Computed values

a-InGaZnO₄ obtained at a quenching rate of 3 K ps⁻¹, In atom (bonded to 4 O and 1 H; to 5 O without the defect; 1.83 Å from the defect) at interstitial H (charge -1; as H on metal; nearest metals Zn at 1.6 Å, In at 1.8 Å, In at 3.4 Å, In at 3.4 Å and Zn at 3.4 Å); HSE06 on r2SCAN geometries (remark: such values missed their lab check, which had only other elements; a learned potential made the glass; usually not the lowest form at this charge; includes a lasting rearrangement of the glass); ¹¹⁵In nuclear quadrupole coupling constant (C_Q) 376 MHz